Calculated properties

* hexagonal Au₂InGa₂ (P6₃/mmc, hexagonal), neutral missing Au atom, pure-element reservoirs, 30-atom supercell: PBEsol (remark: doubtful: it includes the strain energy of another functional's geometry) E_f 1.37 eV
* orthorhombic Mg₅ZnCdSe₇ (Imm2, orthorhombic), neutral Cd self-interstitial, pure-element reservoirs, 28-atom supercell: PBEsol E_f 2.22 eV
* rhombohedral ScTiN₂ (R3̄m, rhombohedral), neutral missing N atom, pure-element reservoirs, 28-atom supercell: PBE (remark: doubtful: it includes the strain energy of another functional's geometry) E_f 3.21 eV
* tetragonal Hf₂GeSiTe₂ (P4̄m2, tetragonal), neutral Ge-on-Si antisite, pure-element reservoirs, 24-atom supercell: MACE-MPA-0 (machine-learned potential) E_f 0.19 eV
* Ni3PtSi4 (Pm), neutral Pt-on-Ni antisite (site 2 of 3), 32-atom cell, from the pure elements: PBEsol E_f -0.10 eV
* trigonal B₃N₂P (P3m1, trigonal), neutral missing B atom (next to 3 N), pure-element reservoirs, 24-atom supercell: r²SCAN+rVV10 (remark: doubtful: it includes the strain energy of another functional's geometry) E_f 3.34 eV
* Zr₂InC MAX phase (P6₃/mmc, hexagonal), neutral missing In atom, pure-element reservoirs, 32-atom supercell: PET-MAD-S 1.6 (machine-learned potential) E_f 2.62 eV
* orthorhombic SnPb₃S₄ (Cmmm, orthorhombic), neutral missing S atom (next to 4 Pb and 2 Sn), pure-element reservoirs, 32-atom supercell: optB88-vdW E_f 2.41 eV
* marcasite iron(II) disulfide (Pnnm, orthorhombic), neutral Cu in an interstitial position, 24-atom host supercell, Fe-rich regime: PBEsol E_f 3.35 eV
* GaAlPAs (Pmm2), neutral Ga-on-As antisite, 32-atom cell, from the pure elements: MACE-MPA-0 (machine-learned potential) E_f 1.72 eV
* Hf2ZrMoPb2 (C2/m), neutral Zr vacancy, 36-atom cell, from the pure elements: PBEsol E_f 2.54 eV
* hexagonal LaYAl₆ (P6̄m2, hexagonal), neutral Al self-interstitial, pure-element reservoirs, 48-atom supercell: r2SCAN E_f 2.32 eV
* hexagonal TiSiC₂ (P6₃mc, hexagonal), neutral H in an interstitial position, pure-element reservoirs, 32-atom supercell: SevenNet-0 (machine-learned potential) E_f 0.61 eV
* monoclinic Ge₅STe₄ (Cm, monoclinic), neutral missing Ge atom (site 2 of 5), pure-element reservoirs, 30-atom supercell: PBE E_f 0.43 eV
* monoclinic MgZn₄O₅ (Cm, monoclinic), neutral missing O atom (site 2 of 5), pure-element reservoirs, 30-atom supercell: MACE-MPA-0 (machine-learned potential) E_f 4.74 eV
* Bi₄Sb₂Te₉, neutral Bi-on-Te antisite (next to 3 Bi) in a sheet, pure-element reservoirs, 30-atom supercell: PBEsol E_f 1.10 eV